Simulation summary

[r2SCAN] PdPr₂Sn₆ (1 5 0) surface (space group Cmmm, #65): surface energy = 0.87 J m⁻²
[HSE06] As₂K₃LiMgNiS₂ (space group P222₁, #17): theoretical E_g (direct) = 1.45 eV, theoretical E_g^SOC = 1.45 eV